Formula  Case  Theory  Remark  Change in the electron barrier on polarization switching (pointing away from the electrode minus toward it) [eV]
TaN/o-Hf0.5Zr0.5O2/TaN stack in short circuit ((001)-oriented Pca2_1 film, Ta-terminated (111) electrodes)  8 cation planes thick, ordered alloy, rock-salt TaN strained to fit the film, abrupt single-domain model, polarization counted from cubic fluorite, with 1/2 H added for each outermost cation at its top interface, at the bottom electrode  spin-polarized r2SCAN+rVV10 on geometries relaxed without spin  the same calculation in r2SCAN+rVV10 missed its lab check; an electrode reconstructed; includes any change in the interface's bonding  -0.81